DFT results

largely disordered Lu3Zn on amorphous Al2O3 / r2SCAN with HSE06 band edges (remark: a learned potential made the glass; doubtful) / Schottky barrier Φp 5.252 eV
Pb3Ta gate on a-Al2O3 / r2SCAN with HSE06 band edges (remark: a learned potential made the glass; doubtful) / Schottky barrier Φp 4.175 eV
crystalline Y gate on a-HfO2, with 7 O/nm² at the interface / r2SCAN with HSE06 band edges (remark: a learned potential made the glass; doubtful) / Schottky barrier Φp 4.71 eV
crystalline Au3Ru gate on a-Al2O3, with 2 O/nm² at the interface / r2SCAN with HSE06 band edges (remark: a learned potential made the glass; doubtful) / Schottky barrier Φp 2.847 eV